DFT results

compound; case; functional; remark; shorter reacting Al–N bond distance at the saddle point [Å]; longer reacting Al-N distance at the transition state [Å]; shorter reacting C–Al bond distance at the saddle point [Å]; longer reacting C-Al distance at the transition state [Å]
amorphous Al2O3 with 7.2×10¹⁴ OH/cm²; "reaction [C6H6N]* + AlMe2(OiPr) → Me* + [C6H6N]AlMe(OiPr) (AlMe2(OiPr) = isopropoxodimethylaluminium) at a full inhibitor layer of aniline (bound by aniline + OH* → C6H6N* + H2O; 4.5 per nm²), surface cell area 1.11 nm²"; r²SCAN+rVV10; "an unconfirmed saddle; one patch of a glass that a learned potential made; the slab has a lower form"; 1.99; 2.09; 2.08; 2.45